C2H4 adsorbed on fluorinated bixbyite Y2O3(111), with 3.1 bridging F per nm², coverage 0.52 per nm², intact by r²SCAN+rVV10 → length of the shortest adsorbate-to-surface C-Y bond 3.05 Å, largest Δr(C–C) upon adsorption 0.006 Å, largest change in C–H bond distance upon adsorption 0.005 Å